DFT results

PBE predicts that a (111)-oriented AuBa surface in No. 221 has a surface energy γ of 0.4 J/m².

r²SCAN+rVV10 predicts that a (100)-oriented half-Heusler SnPtTh surface has a surface energy γ of 1.5 J/m².

r²SCAN+rVV10 predicts that a (001)-oriented AlLuO<sub>3</sub> surface in No. 62 has a surface energy γ of 2.1 J/m².

r²SCAN gives a (111)-oriented LuOF surface in No. 216 (remark: may be polar) a surface energy γ of 1.2 J/m².

PBE predicts that a (001)-oriented Pb<sub>4</sub>PtCs surface in No. 125 has a surface energy γ of 0.2 J/m².

r²SCAN+rVV10 predicts that a (011)-oriented Ba<sub>2</sub>Si surface in No. 62 has a surface energy γ of 0.6 J/m².

PBE gives the (0001) surface of PdCu5 in P-6m2 a surface energy γ of 1.3 J/m².

r²SCAN gives a (21-31)-oriented Zr<sub>2</sub>Hf surface in No. 191 a surface energy γ of 2.1 J/m².